Crystal; Space group; Functional; Remark; Result
benitoite-type BaSi4O9; -; G0W0 with the Bethe-Salpeter equation (from r2SCAN); -; "lowest direct exciton energy (G0W0+BSE) 7.07 eV; theoretical binding energy of the exciton associated with the optical gap 0.80 eV"
alpha-AlLiO2(10-14) slab; R-3m, no. 166; r2SCAN; on (10−14), next to Al and O; "dissociative adsorption barrier of gas-phase H2 (r2SCAN) 0.99 eV; EFS(H2 dissociation, adjacent fragments, r²SCAN) 0.89 eV; ETS for H2 dissociation in r2SCAN 0.99 eV"